When tetragonal Ge7Si in P-4m2, #115 is calculated with SevenNet-0 (machine-learned potential), the average volume per atom is 23.2 Å3/atom.